Calculations on NiCr2S4 (nickel chromium sulfide) (C2/m) with PBE yield an E_f of -0.61 eV/atom.
With r2SCAN, we obtain for MnAl3 intermetallic (Pm-3m) a volume of 14.8 Å^3/atom.
Calculations on LaAcAg2As4 (Cm) with PBEsol yield a volumetric mass density of 8.08 g/cm³ and a density of states at the Fermi level of 0.17 per eV per atom.
With r2SCAN, we obtain for Be2InF7 (beryllium indium fluoride) (C2/m) a theoretical electronic band gap of 6.68 eV.
With r2SCAN, we obtain for Mn2CrNbO6 (manganese chromium niobium oxide) (R3) a volumetric mass density of 5.27 g/cm³ and a cohesive energy per atom of 5.76 eV/atom.
With HSE06, we obtain for Sc2Sr3O5Cl2 (Cmmm) a theoretical minimum direct band gap of 5.64 eV, a volumetric mass density of 3.66 g/cm³ and an energy relative to the most stable decomposition products of 16 meV per atom.
Calculations on PdTeSe (P3m1) with r²SCAN+rVV10 yield an E_f of -0.34 eV/atom.
Calculations on Cs3Ac2Cl9 (cesium actinium chloride) (R3m) with PBE yield a volumetric mass density of 3.31 g/cm³, an energy relative to the most stable decomposition products of 87 meV per atom and a cohesive energy per atom of 3.86 eV/atom.
With r2SCAN, we obtain for Zr2N2Se (P63/mmc) a volume of 15.3 Å^3/atom.
Calculations on Na2LiGe (sodium lithium germanide) (F-43m) with r2SCAN yield an E_f of -0.10 eV/atom.
Calculations on cubic Na3PS4 with r²SCAN+rVV10 yield an E_f of -1.05 eV/atom.
With r2SCAN, we obtain for Cu3Nb2O8 (P-1) a volumetric mass density of 5.59 g/cm³, an energy relative to the most stable decomposition products of 23 meV per atom and a cohesive energy per atom of 5.52 eV/atom.
With r²SCAN+U, we obtain for MoF5 (molybdenum fluoride) (C2/m) a volumetric mass density of 3.62 g/cm³ and an energy relative to the most stable decomposition products of -5 meV per atom. In the lab, MoF5 (C2/m) shows a density of 3.5 g/cm³ (monoclinic, 298 K).
With LDA, we obtain for perovskite GaLuO3 (Pnma) an ε(0) of 18.7.
Calculations on SrFe2S4 (strontium iron sulfide) (I4/m) with r2SCAN yield a magnetization M of 0.00 μB per atom.
Calculations on MnLi2OSe (P4/mbm) with r2SCAN yield a site magnetic moment (max.) of 3.87 μB, a saturation magnetization of 0.00 T and an energy by which FM order is favored over the best competing order of -134 meV per magnetic atom.